Calculated properties

Si₂H₂Cl₄ [P2₁/c, no. 14] (fixed Ge₂H₂Cl₄ cell) was studied in DFT-HSE06, where its mean electron mass equals 1.62 m_e.
Within HISS, Ti₆CuRhPt₄ [Cmmm, no. 65] is found to have a calculated band gap of 0.0 eV.
MgCs₂SiTeSe₃ [Cm, no. 8] was studied in DFT-r2SCAN, where its onset of strong absorption (10 per μm) equals 3.464 eV, its reflectance at 589 nm equals 15.96 %, its refractive index at 589 nm equals 2.331, its extinction coefficient at 589 nm equals 0.000, its refractive index at 193 nm equals 2.021 and its extinction coefficient at 193 nm equals 1.952.
TaRuCoCu [Pmmm, no. 47] was studied in DFT (LDA), where its net moment equals 0.1 μB/atom.
Sn₂H₂Cl₄ [P2₁/c, no. 14] was studied in evGW0@r2SCAN, where its calculated band gap equals 5.9 eV.
TaO₂ [I4₁/a, no. 88] was studied in DFT-PBEsol, where its lowest optical phonon at the zone centre (negative if imaginary) equals 48.43 cm⁻¹.
Within DFT-HSE06, Mg₂Sn₅S₅Se₂ [R3m, no. 160] (-2.4% biaxial strain parallel to (101̄0), zero out-of-plane strain) is found to have a calculated band gap of 0.0 eV.
Within mBJ, CsRbPdH₄ [I4̄m2, no. 119] (remark: doubtful) is found to have a mean electron mass of 1.60 m_e.
Within DFT-r2SCAN, Pb₂Sc₂O₅ [Pbam, no. 55] (under 6 GPa) is found to have a lattice constant a of 5.737 Å, a lattice constant b of 11.32 Å, a lattice constant c of 3.919 Å, a density of 7.621 g/cm³, a mean distance to the nearest neighbour of 2.093 Å and a mean distance from the Pb site to its 8 nearest neighbours of 2.734 Å.
Within rSCAN, PtS [P42/mmc] (+1.5% biaxial strain in the (001) plane) is found to have an energy relative to the unstrained cell of 4.271 meV/atom and a mean in-plane stress, positive in tension of 2.527 GPa.
VCrB2 [Cm] was studied in SevenNet-0 (machine-learned potential), where its shear modulus (Hill average) equals 102.0 GPa, its Young's modulus (Hill average) equals 273.7 GPa, its highest zone-centre vibration of the computed cell equals 786.6 cm⁻¹, its energy relative to the C2/m order equals -0.401 meV/atom, its Poisson's ratio (Hill average) equals 0.342 and its longitudinal speed of sound in a polycrystal equals 8.480 km/s.
MgHgZn2Te4 [Amm2] (+2% biaxial strain in the (010) plane) was studied in DFT-HSE06, where its volume equals 32 Å³/atom.